Simulation summary

According to rev-vdW-DF2, Hf(OtBu)4 adsorbed on bare Mo(110) (coverage 0.65 per nm², intact) has a shortest Hf-Mo bond length between adsorbate and surface of 2.79 angstrom.

At the PBEsol level, a (001) superlattice of rock-salt SrO and BaO (3 and 1 cation planes in turn, stress-free, space group P4/mmm, pseudocubic axes a ≤ b, single domain at 0 K and fixed strain) (remark: not checked against measurements; a very soft mode makes the permittivity uncertain normal to the layers; functionals disagree over twofold along one direction) shows a directionally averaged static relative permittivity εr of 51.6, an out-of-plane static dielectric constant of 96.0, a static κ along the a axis of 29.4, a b-axis static k value of 29.4 and a static dielectric tensor component εcc of 96.0.

According to harmonic transition-state theory on optB88-vdW//rev-vdW-DF2, the dissociation of adsorbed Al(CH3)F into adsorbed Al(CH3) and F on the Al/Co-terminated CoAl(110) surface (remark: the same calculation in rev-vdW-DF2 missed its lab check on barriers) has a log₁₀ of the forward rate constant kf (s⁻¹) at 200 °C of 6.4, a log₁₀ of the forward rate constant kf (s⁻¹) at 300 °C of 7.5, a log₁₀ of the forward rate constant kf (s⁻¹) at 400 °C of 8.3 and a common logarithm of the rate constant of the back reaction in s⁻¹ per site, at 300 °C and unit coverages of 12.1.

According to optB88-vdW//rev-vdW-DF2, the elementary step Mo(NH2)I* + H* → Mo(NH2)* + HI* on β-Mo2N(001) with mixed Mo/N termination (remark: this method puts whole depositions too far uphill; the program warned about an electronic state) has a reaction energy for separately adsorbed reactants and products of 2.53 eV.

At the LAK on r2SCAN geometries level, an O atom (bonded to 1 Ga and 2 Zn; 2.43 Å from the defect) at an O vacancy (charge +2; the missing O was bonded to 2 Ga and 1 Zn; nearest metals Ga at 1.8 Å, Ga at 2.0 Å, Zn at 2.3 Å, Zn at 3.0 Å and Zn at 3.7 Å) in a-InGaZnO4 at a low density of 5.24 g/cm³ (remark: such values missed their lab check; a learned potential made the glass; includes a lasting rearrangement of the glass) shows an oxygen-17 quadrupolar coupling C_Q of -4.82 MHz.

At the r2SCAN on HSE06 geometries level, iron at the titanium position (Fe_Ti) in anatase (TiO2) (charge -2, spin 2, about D2d symmetry, nucleus: Ti with 6 O at 1.87 to 2.02 Å, 3.02 Å from the atom with the most spin, mean of 4 alike) (remark: not checked against measurements) shows a quadrupole coupling constant eQV_zz/h for titanium-47 of 2.59 MHz.

According to ωB97M-V//ωB97X-D3(BJ), the gas-phase dissociation TiF(NMe2)⁺ → TiF⁺ + NMe2 (remark: not checked against measurements; unsure, as CCSD(T) disagrees) has an E_diss at 0 K of 3.77 eV.

According to r2SCAN-D4/SMD//B3LYP-D4, the aqueous cleavage of the Al-As bond of AlCl2(H2O)-AsH2 (a cluster model of AlAs) by acid hydrolysis with H3O⁺ (3 further explicit waters, etchant at 1 mol/L, hydrolysis) (remark: this method missed its lab check; includes the metal's uptake of water; the metal may hold too few waters) has a G(reactant complex) − G(separated reactants) at 25 °C of 16.5 kJ/mol, a free energy ΔG at 25 °C of the first activated complex, for transfer of H, taking the separated reactants as zero of 26.6 kJ/mol, a ΔG(intermediate) vs. separated reactants (bond intact, no new ligand on the metal except H2O, 25 °C) of -55.0 kJ/mol and a relative Gibbs energy of the post-reaction complex (25 °C, separated reactants as zero) of -74.8 kJ/mol.

According to r2SCAN+rVV10, a loss peak (mostly the O-H stretch of OH bonded to Si) in the infrared difference spectrum (after less before, reacting groups only, field normal to the surface, 20 cm-1 line width) of the step O-H* + SiH3(NiPr2) → O-SiH3* + HNiPr2 on amorphous SiO2 slab bearing 4.1 OH per square nanometer of surface (1.5 nm² cell) (remark: such values missed their lab check in r2SCAN+rVV10; one small patch, and a learned potential made the glass; the product may have lower forms) has a harmonic frequency of 3850 1/cm.

According to transition-state theory on PBEsol, a single W adatom on Cu(100) with Mn in a quarter of its top layer (remark: not checked against measurements; a lower route may have been missed; the adatom is metastable, as it's lower once it enters or rearranges the surface; functionals disagree on its spin; the added element's arrangement is assumed; the prefactor is assumed, and may be tenfold off) has a Γex per path for adatom exchange with a surface atom at 25 °C of 0.24 s⁻¹, a Γex per path for adatom exchange with a surface atom at 100 °C of 150 s⁻¹, a Γex per path for adatom exchange with a surface atom at 250 °C of 250000 s⁻¹ and a Γex per path for adatom exchange with a surface atom at 400 °C of 1.6e+07 s⁻¹.

According to HSE06, germanium at the zirconium position (Ge_Zr) in monoclinic ZrO2 (space group P2_1/c, #14) (charge -1, spin 1/2, about C1 symmetry, nucleus: O with 1 Ge at 1.84 Å and 2 Zr at 2.10 to 2.17 Å, 1.84 Å from the atom with the most spin) (remark: this charge is never the stable one) has a p-projected spin magnetization within the atom's PAW sphere of 0.063 electrons.

According to r2SCAN+rVV10, one W atom on freestanding single-layer h-BN with an isolated N monovacancy (remark: not checked against measurements; assumes that the spin changes freely; leaving the opening costs more) has an Eb(top→bottom) through the sheet, referenced to the landing site of 2.65 eV and a permeation barrier through the sheet from the lower side, relative to the adsorption site where the atom lands of 2.65 eV.

According to a collision-limit estimate on r2SCAN-D4//PBE0-D3(BJ), the gas-phase reaction InH3(PH3) → InH3 + PH3 (remark: not checked against measurements) has a log10 of the upper limit to the high-pressure-limit rate constant (s⁻¹) at 200 °C of 10.9, a log10 of the upper limit to the high-pressure-limit rate constant (s⁻¹) at 300 °C of 11.7 and a log10 of the upper limit to the high-pressure-limit rate constant (s⁻¹) at 400 °C of 12.3.

At the rev-vdW-DF2 level, CH3CH2O adsorbed on the Ir(111) surface shows a minimum adsorbate–surface O–Ir distance of 2.17 angstrom, a C–H bond distance in the adsorbate of 1.10 angstrom, a C–C bond distance in the adsorbate of 1.51 angstrom and a C–O bond distance in the adsorbate of 1.46 angstrom.

At the B2GP-PLYP-D3(BJ)//ωB97X-D3(BJ) level, the gas-phase dissociative electron attachment e⁻ + ZnEt(NMe2) → Zn(NMe2)⁻ + C2H5 (remark: not checked against measurements) shows a thermodynamic energy threshold E_thr at 0 K of 1.56 eV.

At the rev-vdW-DF2//r2SCAN+rVV10 level, the reaction HfCl2* + F* + HCl(g) → HfCl3* + HF(g) at a top Hf atom (originally bonded to 5 F and 1 O) on amorphous HfO2 with 6.7 F per nm² (1.19 nm² cell) (remark: not checked against measurements; a state may be metastable; one patch of a glass that a learned potential made; the surface is metastable, as it has a lower form) shows a ΔE of ligand uptake of 0.26 eV.

According to r2SCAN, polar orthorhombic (Pca21) Hf0.5Zr0.5O2 with Ti on 3.12% of the cation sites (stress-free, one quasi-random Zr16Hf15TiO64 cell) (remark: not checked against measurements) has a Hill average of the bulk modulus, KH of 197 GPa and a VRH shear modulus of 109 GPa.

According to ωB97M-V//ωB97X-D3(BJ), gaseous SiCl(NH2) (name: amidochlorosilicon) has an energy of the relaxed cation relative to the cation at the neutral geometry of -0.52 eV.

According to PBE0-D3(BJ)//ωB97X-D3(BJ), the gas-phase ion-pair formation e⁻ + InMe(tBu) → In(tBu)⁺ + CH3⁻ + e⁻ (remark: not checked against measurements) has a thermodynamic energy threshold E_thr at 0 K of 7.53 eV.

At the PBEsol on HSE06 geometries level, a vacancy of O in HfZrO4 (space group Pc) (polar orthorhombic phase, Hf and Zr in alternate (001) planes, charge +1, spin 1/2, on the O site with 1 Hf and 2 Zr at a mean 2.11 Å, about C1 symmetry, nucleus: Zr with 6 O at 2.10 to 2.22 Å, with the most spin) (remark: the isotropic part is numerically unsure by about 3 MHz; the isotropic part lacks core polarization) shows a ⁹¹Zr Fermi contact term A_iso of -117 MHz.

At the rev-vdW-DF2 level, scission of CH2CHCH2* into CH2CHCH* and H* on the (011) face of IrSi terminated by Si (axes b < a < c) (remark: this method missed its lab check) shows an activation energy from the adsorbed reactant of 1.11 eV.

At the HSE06 ΔSCF on r2SCAN+rVV10 geometries level, a C atom (bonded to O and Co; one of 2 alike) of intact adsorbed CoCp(CO)2 on bare (100)-oriented silicon surface with asymmetric dimers in a primitive (2×2) pattern (coverage 0.85 per nm²) (remark: its lab check passed, but had no case like this; partly dissociated, with a bond stretched by over 18%; less sure, as electrons probably drifted into a level that the hole pulls down) shows a BE(C 1s) relative to E_vac of the surface prior to adsorption (single-line experimental calibration) of 292.67 eV.

At the transition-state theory on HSE06-D3(BJ)//r2SCAN+rVV10 level, the reaction C6H11O* + H* → C6H12O at a full inhibitor layer of 3-hexyne (bound by hexyne + H* → C6H11*; 2.8 per nm²) on model native oxide of Cu: Cu2O(100), bridging OH coverage 5.6 per nm² (1.43 nm² cell) (remark: r2SCAN+rVV10 missed its lab check on layers' densities and losses) shows an Arrhenius parameter Ea for the forward rate constant at 250 °C of 1.52 eV, a log10 k_fwd (k_fwd in s⁻¹) at 250 °C of -2.4, a log10 kr (reverse reaction, kr in s⁻¹) at 250 °C of 12.9, an activation energy from the local Arrhenius slope for gaseous product desorption at 250 °C of 1.44 eV and a log10[k_des(product) (s⁻¹)] at 250 °C of 5.3.

According to HISS, O vacancy in the vicinity of the a-InGaZnO4/a-SiO2 interface (model no. 2) (1.2 Å into the amorphous InGaZnO4 from interface 1, total charge 0, reaction: the O vacancy + H2 → 2 H on its cations) (remark: one path at one site in one model; an end point may not be fully relaxed; the products have a lower arrangement; not checked against measurements) has a relative energy of the final state (zero: separated neutral site and H2 gas molecule) of 0.15 eV.

According to ωB97X-D3(BJ), gaseous InClBr⁺ (singlet, cation of: bromochloroindium) has a ZPVE of 0.059 eV.

At the PBE0-D3(BJ)//ωB97X-D3(BJ) level, the gas-phase electron–YCl2I collision process yielding the YClI⁺ fragment ion, a neutral Cl atom and 2 free electrons (remark: not checked against measurements) shows a thermodynamic energy threshold E_thr at 0 K of 11.75 eV.

At the r2SCAN level, ZrO2 in the tetragonal P42/nmc phase with 3.12% anion-site N substitution and compensating vacancies on 1.56% of the O sites (clamped to the polar phase's (111) plane at 0% biaxial strain, in its own lowest orientation, Zr32O61N2 cell) (remark: the same calculation in r2SCAN+rVV10 missed its lab check) shows a direction-averaged clamped-strain static permittivity of 49.2, a static ε^S33 in the film frame, fourfold axis at ~55° to the film normal of 48.7, a lowest principal static dielectric constant at constant strain of 19.7, an intermediate principal low-frequency dielectric constant at constant strain, ionic plus electronic of 62.8 and a largest principal static dielectric constant at fixed strain of 64.9.

According to B3LYP-D4/C-PCM with no outer waters, [BOF2(OH)]²⁻(aq) (tetrahedral, singlet) has a highest harmonic frequency of 3810 1/cm.

According to spin-polarized r2SCAN+rVV10 on geometries relaxed without spin, (0001)-oriented WZ Al0.67Sc0.33N between two shorted SrNbO3(001) electrodes terminated by SrO planes (8 cation planes thick, ordered alloy with zigzag chains of the rarer cation, cubic perovskite SrNbO3 strained to fit the film, abrupt single-domain model) (remark: the same calculation in r2SCAN+rVV10 missed its lab check; an electrode reconstructed; carriers spilled into the film in r2SCAN+rVV10, so barriers and fields reflect a pinned band edge, not the interface; includes any change in the interface's bonding) has an electron barrier change ΔΦn upon polarization switching (away from the electrode minus toward it) of 2.38 eV.

According to r2SCAN+rVV10, HF/fluorinated In2O3(111) (bixbyite, 1.1 HF per nm² adsorbed on a surface with 3.4 bridging F per nm²) (1.78 nm² cell) (remark: a rebuilt layer, which a real surface needn't reach) has a mean net atomic charge (Bader) before modification, surface In that gains 1 added F neighbors of 1.93 e, a mean Bader charge of surface In bonded to 1 added F, after modification of 2.00 e, a mean back-bond length before the modification step for surface indium that takes up 1 added F (only bonds to fluorine and oxygen that remain intact) of 2.209 angstrom and a mean bond distance ⟨r⟩ after surface treatment for the surviving backbonds to F and O of a surface In atom with 1 newly attached F of 2.184 angstrom.

At the r2SCAN on HSE06 geometries level, a hydrogen interstitial paired with a hydrogen interstitial (H_i–H_i) in wurtzite AlN (charge -1, spin 1/2, about C3v symmetry, nucleus: N with 4 Al at 1.84 to 1.92 Å, 2.14 Å from the atom with the most spin, mean of 3 alike) (remark: this charge is never the stable one; in a test radical the isotropic part was over 25% off the all-electron value) shows a ¹⁴N Fermi contact hyperfine constant of 21.8 MHz and a ¹⁴N anisotropic hyperfine constant b (A∥ = a + 2b) of 4.95 MHz.

At the ωB97X-D3(BJ) level, gaseous Hf(GeH3)Cl3⁺ (doublet, cation of: trichloro(germyl)hafnium) shows a Hf–Ge interatomic distance of 2.948 angstrom, a centre-to-ligand Hf–Cl distance of 2.281 angstrom, a Cl–Hf–Cl angle of 118 degrees, a minimum Cl-Hf-Ge angle of 97 degrees and a maximum Cl–Hf–Ge valence angle of 98 degrees.